{"compound": "V2MnGa", "space_group": "Immm", "method": "r²SCAN", "total magnetic moment per atom [μB/atom]": 0.0}
{"compound": "K6MnS4", "space_group": "P63mc", "system": "(10-10) surface", "method": "r²SCAN", "ionization potential (IP) [eV]": 2.4}
{"compound": "TaFeTe3", "space_group": "P21/m", "method": "r2SCAN+rVV10", "ΔHf [eV per atom]": -0.3}
{"compound": "Y2Co5B4", "space_group": "Fmmm", "method": "r²SCAN", "maximum on-site magnetic moment [Bohr magnetons]": 0.55, "volume magnetization μ0M [T]": 0.05, "magnitude of the spin polarization at the Fermi level [%]": 38, "energy advantage of parallel spin alignment over the best alternative arrangement [meV per magnetic atom]": 20}
{"compound": "Pt8LaBaB2", "space_group": "P6/mmm", "method": "r²SCAN", "total magnetic moment per atom [μB/atom]": 0.0}
{"compound": "ThTb5As6", "space_group": "C2/m", "method": "r2SCAN+rVV10", "cell volume per atom [Å3/atom]": 25}
{"compound": "ZnTiHfN", "space_group": "Cmcm", "system": "(150)-oriented surface", "method": "r²SCAN", "surface energy [J/m²]": 1.8}
{"compound": "ZnCd4Te5", "space_group": "R3m", "system": "(11-23)-oriented surface", "method": "r2SCAN+rVV10", "surface energy [J/m²]": 0.4}
{"compound": "Cd5Au2Ca", "space_group": "Immm", "system": "(121)-oriented surface", "method": "r²SCAN", "surface energy [J/m²]": 0.7}
{"compound": "CaSbS2Br", "space_group": "C2/m", "method": "r2SCAN+rVV10", "ΔHf [eV per atom]": -1.3}
{"compound": "cubic sodium molybdate", "method": "r²SCAN", "ΔHf [eV per atom]": -2.2, "observed": "formation enthalpy -364 kcal/mol (298 K)"}
{"compound": "InSbSe2", "space_group": "R-3m", "method": "r2SCAN+rVV10", "total magnetic moment per atom [μB/atom]": 0.0}
{"compound": "CaBa2B6O12", "space_group": "R-3", "system": "(10-17)-oriented surface", "method": "r²SCAN", "surface energy [J/m²]": 0.5}
{"compound": "Be3ZnTe4", "space_group": "I-42m", "system": "(110)-oriented surface", "method": "r2SCAN+rVV10", "surface energy [J/m²]": 0.5}
{"compound": "titanium oxyfluoride", "space_group": "P4/mmm", "method": "r²SCAN", "ΔHf [eV per atom]": -3.5}
{"compound": "ZrPdSn", "space_group": "F-43m", "method": "HSE06", "calculated smallest valence-to-conduction band separation at the same k-point [eV]": 1.45, "calculated Eg^SOC [eV]": 0.63}